First-principles data

1. amorphous In-Ga-Zn oxide (In:Ga:Zn = 2:3:1), O atom (neighbours Ga at 1.83 Å (which has 4 O), Zn at 1.92 Å (4 O), In at 2.09 Å (6 O)), defect-free, quenched sample 7, 1 eV broadening, energy scale calibrated to ZnO's measured peak: LAK with a full core hole on r²SCAN geometries (remark: not checked against measurements; a learned potential made the glass) peak cross-section of the O K-edge absorption (1st of 2 peaks) 0.91 Mb, peak cross-section of the O K-edge absorption (2nd of 2 peaks) 0.94 Mb
2. 3C-SiC crystal (F-43m) with 3.0×10²¹ vanadium atoms per cubic centimeter incorporated on 6.25% of its silicon sites, periodic dopant array, charge state q = 0, cell fixed to the undoped r2SCAN lattice, local symmetry -42m, no SOC: TASK on r²SCAN geometries (remark: not checked against measurements; another form is close in energy, and other methods may prefer it) theoretical mean energy of the majority-spin impurity band in the gap (above the valence band edge) 1.53 eV, theoretical bottom of the majority-spin impurity band in the gap (above the valence band edge) 1.42 eV, theoretical top of the majority-spin impurity band in the gap (above the valence band edge) 1.63 eV, filling of the majority-spin impurity band in the gap 100 %, share on V of the majority-spin impurity band in the gap 82 %, share on V's neighbors of the majority-spin impurity band in the gap 4 %
3. gas-phase dissociative ionization e⁻ + MnCp(CO)(PH3) → MnCp(CO) + PH3⁺ + 2 e⁻: r²SCAN-D4//ωB97X-D3(BJ) (remark: not checked against measurements; a ground state's spin is unsure) thermochemical threshold energy at 0 K 10.70 eV
4. bare Ir(111), ordered monolayer of the carboxylic acid C7HF5O2 (R-COOH → RCOO* + ½ H2, R = pentafluorophenyl), 2.62 molecules per nm², 1 per cell: r²SCAN+rVV10 on rev-vdW-DF2 geometries (remark: not checked against measurements; a thicker slab probably binds a little more strongly) reaction energy per molecule (from the uncoated surface and the gas, negative if favourable) -1.35 eV
5. clean β-Ga2O3(010) surface, Br atom (bonded to 2 Ga of the surface) of reacted HBr (split into Br (on Ga) and H (on O)), adsorbed at an areal density of 0.73/nm²: PBEsol ΔSCF on r²SCAN+rVV10 geometries (remark: its lab check passed, but had no case like this; the surface is metastable, as it has a lower form; other products may be lower) core-level Br 3d5/2 binding energy (from the vacuum level of the adsorbate-free surface, calibrated to one measured line) 75.73 eV
6. amorphous In-Zn oxide (In:Zn = 1:1), O atom (bonded to 2 In and 2 Zn; 2.91 Å from the defect) at interstitial H (charge -1; as H on metal; nearest metals Zn at 1.7 Å, Zn at 1.7 Å, Zn at 2.1 Å, In at 3.4 Å and Zn at 3.5 Å): DFT (r2SCAN) (remark: not checked against measurements; a learned potential made the glass; usually not the lowest form at this charge; includes a lasting rearrangement of the glass; without the cell's charged background, about 0.2 eV higher per unit of positive charge; with the core hole its sign may differ) initial-state O 1s binding-energy shift (relative to its element's mean in the defect-free film) 0.52 eV, initial-state O 1s binding-energy shift (relative to the same atom without the defect) 0.05 eV
7. β-trisilicon tetranitride, C–Ti complex (C_{Si}–Ti_{Si}), M_tot = 1 μ_B at q = +1, M_tot = 0 μ_B at q = 0, metastable state at q = 0: HISS + one-dimensional multiphonon theory with HSE06 coupling (remark: such values missed their lab check badly, and real capture can be far faster) direct multiphonon capture cross-section at 300 K (hole capture at charge 0) 1.2e-15 cm²
8. amorphous In-Ga-Zn oxide (In:Ga:Zn = 5:1:3), In atom (bonded to 6 O at 2.02 to 2.55 Å), defect-free, quenched sample 5: DFT (r2SCAN) (remark: such values missed their lab check, which had only other elements; a learned potential made the glass) quadrupole coupling C_Q of ¹¹⁵In -200 MHz, field-gradient asymmetry η 0.26
9. gas-phase dissociative electron attachment e⁻ + SbCl2(OtBu) → SbCl2 + OtBu⁻: PBE0-D3(BJ)//ωB97X-D3(BJ) (remark: not checked against measurements) thermochemical threshold energy at 0 K 1.31 eV
10. W on the Co site at the CSL interface between Si-terminated CoSi2(111) and Ta-terminated TaN(0001) in the WC structure, solute coverage 1 atom per 0.86 nm², 7:12 coincidence cell, 10.9° rotation, TaN strained -2.2% and -2.2%: DFT (r2SCAN) (remark: not checked against measurements; an idealized interface, with no sites tried inside the TaN; the conductor would break within itself first) free-surface segregation energy from its most stable form, off the lattice sites beside an empty Co site, in bulk CoSi2 (negative if bound) (solute on the TaN fracture surface) 0.69 eV
11. clean Pt(111) surface, N atom (in H3N2; bonded to 2 H and N, and to Pt of the surface) of the adsorbed product of the step N2H4 → NHNH2* + H* (N2H4 dissociates at a bond to H), adsorbed at an areal density of 0.94/nm²: RPBE ΔSCF on r²SCAN+rVV10 geometries (remark: the program warned about the relaxation's electronic state; the product may have lower forms) core-level N 1s binding energy (from the Fermi level, calibrated to one measured line) 400.67 eV
12. clean Mo(110) surface, C atom (bonded to 3 H and C) of intact adsorbed Si(nPr)(OMe)3, adsorbed at an areal density of 0.65/nm²: RPBE ΔSCF on r²SCAN+rVV10 geometries (remark: its lab check passed, but had no case like this; at best metastable, as a reacted form is lower; a charge-transfer final state, so the main line may lie higher) core-level C 1s binding energy (from the Fermi level, calibrated to one measured line) 286.39 eV
13. initially bare rutile SnO2(110), after replacing 7.0 O per nm² by S, reaction O(surface) + 1/2 S2(g) → S(surface) + 1/2 O2(g), 1.29 nm² slab cell: RPBE//r²SCAN+rVV10 (remark: not checked against measurements; sensitive to the slab's thickness) mean reaction energy (from zero up to this coverage) 1.34 eV
14. vapor-phase SiCl2 insertion into a bond of B(CH3)3 producing CH3B(CH3)SiCl2CH3: PBE0-D3(BJ)//ωB97X-D3(BJ) reaction enthalpy at 298 K -147.4 kJ/mol
15. amorphous In-Zn oxide (In:Zn = 1:2), O atom (bonded to 2 In and 2 Zn; 3.79 Å from the defect) at two interstitial H from a split H2 (charge 0; as one H on metal and a hydroxyl; the metals nearest to either H are Zn at 1.6 Å, Zn at 2.4 Å, Zn at 2.4 Å, Zn at 2.5 Å and In at 2.6 Å): DFT (r2SCAN) (remark: not checked against measurements; a learned potential made the glass; with the core hole its sign may differ) initial-state O 1s binding-energy shift (relative to its element's mean in the defect-free film) 0.17 eV, initial-state O 1s binding-energy shift (relative to the same atom without the defect) 0.08 eV
16. hydroxylated (0001) surface of α-Al2O3 with a bridging OH density of 15.3 nm⁻², C atom (in C4H10AlO4; bonded to 3 H and C; one of 2 alike) of the adsorbed product of the step O-AlMe(OiPr)* + O3 → O-AlMe(OCMe2-OOOH)* (earlier: AlMe2(OiPr) monomer binds at O-H and loses Me as CH4), adsorbed at an areal density of 0.73/nm²: HSE06 ΔSCF on r²SCAN+rVV10 geometries (remark: not checked against measurements; the product may have lower forms) core-level C 1s binding-energy shift (relative to C bonded to 3 H and C in gaseous AlMe2(OiPr)) -1.27 eV
17. zinc-blende GaAs [F-43m], Mg on Ga's site next to Te on As's site, in its lowest form at each charge: hybrid DFT (HSE06) lowest principal value of the elastic dipole (positive if it expands the crystal) (charge 0) 7.0 eV, middle principal value of the elastic dipole (positive if it expands the crystal) (charge 0) 9.1 eV, highest principal value of the elastic dipole (positive if it expands the crystal) (charge 0) 9.1 eV
18. initially clean monoclinic WO3(001) with 1.8 HCl per nm² adsorbed, 1.08 nm² slab cell: r²SCAN+rVV10 mean Bader charge (added Cl bonded to 1 W) -0.50 e, mean Cl-W bond length (added Cl bonded to 1 W) 2.329 Å
19. N on O's site near the interface of amorphous Al2O3 on β-Ga2O3(-201), 3.3 Å into the β-Ga2O3 from interface 1: TASK (remark: one site in one model; shallow levels aren't counted; a charge that is stable in HSE06 wasn't tried in r2SCAN) stable charge with the Fermi level at the VBM of β-Ga2O3 4 e, stable charge with the Fermi level at the CBM of β-Ga2O3 -1 e
20. tetragonal zirconium(IV) silicate [I4_1/amd], Al–vacancy complex (Al_{Si}–V_{O}), charge +2, spin 1/2, about C1 symmetry, nucleus: Si with 4 O at 1.61 to 1.68 Å, 3.31 Å from the atom with the most spin: PBEsol on HSE06 geometries net spin on the atom (in its Voronoi cell) 0.000 electrons
21. InP [F-43m], interstitial He at the coherent twin boundary on (111), a rotation twin, charge 0: r²SCAN (VASP) Bader charge of He (on the lowest site in the fault) -0.1 e, shortest He-In distance (on the lowest site in the fault) 2.746 Å, Bader charge of He (far from the fault) -0.1 e, shortest He-In distance (far from the fault) 2.626 Å, relaxation volume (far from the fault) 3.1 Å³
22. α-cristobalite SiO2(101) with a surface F concentration of 4.9 × 10¹⁴ atoms/cm², etch step (*O)2SiF2 + CF3(g) → (*O)SiF2(CF3) + *O• (CF3• breaking the Si-O back bond, from the Si side; once the site has reacted with 1 HF), A_cell = 1.63 nm²: transition-state theory on rev-vdW-DF2//r²SCAN+rVV10 (remark: r2SCAN+rVV10 missed its lab check on barriers; a lower path may exist; semilocal DFT tends to lower or remove radicals' barriers) log10 of the rate of crossing the barrier in s⁻¹ (from the gas at 1 Torr, per free site, 25 °C) -35.0, log10 of the rate of crossing the barrier in s⁻¹ (from the gas at 1 Torr, per free site, 250 °C) -19.1, log10 of the rate of crossing the barrier in s⁻¹ (from the gas at 1 Torr, per free site, 600 °C) -10.5, log10 of the rate constant of crossing the barrier in s⁻¹ (from the adsorbed state, 25 °C) -26.7, log10 of the rate constant of crossing the barrier in s⁻¹ (from the adsorbed state, 250 °C) -10.2
23. monoclinic indium gallium zinc oxide [P2/m], Sn–Zn complex (Sn_{In}–Zn_{Ga}), ordered-cation cell, In site, coordination number 6 (O), d_avg = 2.19 Å, M = 1 μB (q = +1), M = 0 μB (q = 0): DD-r²SCAN + one-dimensional multiphonon theory with HSE06 coupling (remark: the carrier changes its orbital on the way; from an extrapolated curve; such values missed their lab check badly, and real capture can be far faster) direct multiphonon capture cross-section at 300 K (hole capture at charge 0) 7.4e-16 cm²
24. an adatom of Ni on free-standing monolayer WS2 (2H) under 4% biaxial tension: rev-vdW-DF2 most stable charge with Fermi level in mid gap 0.00 e
25. amorphous InGaZnO_x (In/Ga/Zn molar ratio 1/3/6), H atom (of a hydroxyl; nearest O at 0.982 and 1.95 Å; its O has Zn at 2.03 Å (which has 5 O), Zn at 2.19 Å (4 O), In at 2.28 Å (6 O)) at an O vacancy holding two H (charge +2; as one H on metal and a hydroxyl; the missing O was bonded to 2 Ga and 1 Zn; nearest metals Ga at 1.8 Å, Ga at 1.9 Å, Zn at 2.6 Å, Zn at 3.2 Å and Ga at 3.4 Å): DFT (r2SCAN) (remark: such values missed their lab check, which had only other elements; a learned potential made the glass) quadrupole coupling C_Q of ²H 0.245 MHz, field-gradient asymmetry η 0.03
26. ordered Hf0.5Zr0.5O2 [Pc], Al–N complex (Al_{Hf}–N_{O}), polar orthorhombic phase, Hf and Zr in alternate (001) planes, charge +3, spin 1/2, on the O site with 2 Hf and 1 Zr at a mean 2.11 Å, about C1 symmetry, nucleus: O with 1 N at 1.34 Å and 2 Zr at 2.22 to 2.32 Å, 1.34 Å from the atom with the most spin: hybrid DFT (HSE06) net p spin on the atom (in its PAW sphere) 0.088 electrons
27. aqueous oxidation of the Si-H bond of Si(OSiH3)2(SiH3)-H (a cluster model of silicon's native oxide) by peracetic acid with HF, 3 additional explicit water molecules, 1 M preassociated etchant, stepwise oxidation: r²SCAN-D4/SMD//B3LYP-D4 (remark: this method missed its lab check; the change with temperature is unreliable) log10 of the Eyring rate per bond in s⁻¹ (80 °C, 1 mol/L of preassociated etchant) 2.6
28. cubic SrTiO3 (Pm-3m) with F on 2.08% of the O sites (1.0×10²¹ cm⁻³), periodic array of neutral dopants, at the undoped r2SCAN lattice, no spin-orbit coupling: HSE06 on r²SCAN geometries (remark: this method missed its lab check; forms that distort the whole host were lower) theoretical change in the band gap on doping (between the host-like band edges) 0.109 eV
29. HfSiO4 (amorphous), reaction Si-O + HBr → Si-Br + H-O of one molecule with one Si-O bond, mean value for 3 representative bonds: PBE0-D3(BJ) on r²SCAN+rVV10 geometries (remark: the same calculation in r2SCAN+rVV10 missed its lab check on reaction energies; a learned potential made the glass; the search is unsure in glasses with a metal; many such bonds gave no path; at some sites the attacked bond doesn't fully break) reaction energy (from the free gas and the empty glass, negative if favourable) 1.01 eV
30. 3C-SiC [F-43m], vacancy of Si next to interstitial H, in its lowest form at each charge: hybrid DFT (HSE06) (remark: the spin is unsure; not checked against measurements) lowest principal value of the elastic dipole (positive if it expands the crystal) (charge 0) 4.3 eV, middle principal value of the elastic dipole (positive if it expands the crystal) (charge 0) 6.2 eV, highest principal value of the elastic dipole (positive if it expands the crystal) (charge 0) 7.2 eV
31. amorphous InGaZnO_x (In/Ga/Zn molar ratio 1/4/1), 12 O atoms (those within 4 Å of the defect) at interstitial H (charge -1; as H on metal; nearest metals Ga at 1.6 Å, Ga at 1.6 Å, Ga at 2.5 Å, Ga at 3.1 Å and Ga at 3.3 Å): DFT (r2SCAN) (remark: not checked against measurements; a learned potential made the glass; usually not the lowest form at this charge; includes a lasting rearrangement of the glass; without the cell's charged background, about 0.2 eV higher per unit of positive charge) mean initial-state O 1s binding-energy shift (relative to the same atoms without the defect) -0.01 eV
32. clean, 2×1-reconstructed (001) face of silicon, band of the bend of SnH bonded to three Si (2 modes per cell) at the reacting site after the step AsH3(g) → AsH2* + H* (at the two atoms of one dimer (bare Si and bare Sn)), 2.4 nm² per periodic cell: r²SCAN+rVV10 (remark: the product may have lower forms) harmonic wavenumber of the band's lowest mode 454 cm-1, harmonic wavenumber of the band's highest mode 460 cm-1